DFT results

Crystal	System	Theory	Remark	Result
V_As near the Al2O3/As-terminated In0.5Ga0.5As(001) interface	9.7 Å into the In0.5Ga0.5As from interface 1, the upper As-terminated (001) face of In0.5Ga0.5As against Al2O3, at a site bonded to 2 Ga + 2 In	TASK	one site in one model; one charge is only metastable; the defect moves or rebonds away from this site; not converged with the cell's size; the same calculation in HSE06 missed its lab check	(-1/-3) charge transition level above the VBM of In0.5Ga0.5As 0.96 eV; (-2/-3) charge transition level above the VBM of In0.5Ga0.5As 0.84 eV
Zr at the coincidence interface of Rh(111) with Ta-terminated WC-type TaN(0001)	one solute atom per 1.00 nm², matched at 16:13 surface cells, rotated by 13.9°, TaN strained by 1.5% and 1.5%	r2SCAN	not checked against measurements; an idealized interface, with no sites tried inside the TaN; the host has moments that may be an artifact; the conductor would break within itself first	E_seg,FS (solute, bulk Rh substitutional site to Rh fracture surface, negative if bound) -0.33 eV